third transition state in the aqueous cleavage of the In-O bond of In(OH)2(H2O)-OZn(OH)(H2O)2 (a cluster model of an oxide of In, Ga, Zn or Sn, such as IGZO or ITO) by H2O2 (keeping its O-O bond), 3 further explicit waters, etchant at 1 mol/L, a path on which the metal first binds the new group; at this point: In-O breaks by ωB97M-V/SMD//B3LYP-D4 → bond order (Wiberg) of the In–O linkage to the departing fragment 0.09, IAO-derived charge of the indium center 1.52 e, IAO-derived partial atomic charge on the O being displaced -1.05 e
first transition state in the aqueous cleavage of the In-O bond of In(OH)2(H2O)-OSn(OH)3 (a cluster model of an oxide of In, Ga, Zn or Sn, such as IGZO or ITO) by HF2⁻, 3 further explicit waters, etchant at 1 mol/L, a path on which the metal first binds the new group; at this point: In-F forms and H transfer by ωB97M-V/SMD//B3LYP-D4 → bond order (Wiberg) of the In–O linkage to the departing fragment 0.40, IAO-derived charge of the indium center 1.59 e, IAO-derived partial atomic charge on the O being displaced -0.88 e, bond order (Wiberg) of the nascent In–F bond 0.08